Compound  Space group  Method  Result
TiTa3  R-3m  PW91  density of states within about 0.2 eV of the Fermi level 1.570 states/eV per atom; mean Fermi velocity 3.980 10⁵ m/s
Ba₂TiSnO₆  #123  PBEsol  calculated smallest direct gap 1.863 eV